First-principles data

zinc blende GaN with Zn on 12.5% of the cation sites and Mo on 4.17% of the cation sites (stress-free, one quasi-random Ga40Zn6Mo2N48 cell) was studied in r2SCAN+rVV10, where its effective coordination number of Ga equals 3.9, its mean bond length of Ga equals 1.943 Å, its effective coordination number of Zn equals 3.7, its mean bond length of Zn equals 2.002 Å, its effective coordination number of Mo equals 3.9 and its mean bond length of Mo equals 1.868 Å. Within HSE06 ΔSCF on r2SCAN+rVV10 geometries, an N atom (in F5H5HfN3W; bonded to W and Hf; accepting an H bond from N) of the adsorbed product of the step Hf-N-H* + WF6 → Hf-N-WF5* + HF (earlier: HfCl4 binds at N-H and loses Cl as HCl, then NH3 replaces the grafted group's Cl with NH2, releasing HCl (three times)) on Si3N4(0001) (β phase, NH2: 6.0 nm⁻², NH: 6.0 nm⁻²) (adsorption density 0.67 nm⁻²) (remark: not checked against measurements; the product may have lower forms) is found to have a core-level N 1s binding-energy shift (relative to N bonded to 3 H in gaseous NH3) of -4.85 eV. Within HSE, a N2 molecule at an interstitial site in amorphous InGaZnO with an In:Ga:Zn ratio of 10:1:1 (at a site beside a void where it rests at charge 0 as an N2 molecule, with N bonded to In at 2.61 Å, In at 2.63 Å, and N bonded to Zn at 2.23 Å, Fermi level at the conduction band minimum, against N2 gas) (remark: a learned potential made the glass; not checked against measurements; without dispersion; one site in one model) is found to have a formation energy (charge 0) of 1.55 eV. An interstitial magnesium atom in cubic AlP (under the most favourable growth conditions for the dopant, Δμ_Mg = -0.38 eV relative to the elemental phase) was studied in r2SCAN with HSE06 band edges (remark: a lower state may be missing; not checked against measurements), where its formation energy with Fermi level at valence band top (charge +2) equals -0.93 eV and its formation energy with Fermi level in mid gap equals 1.36 eV.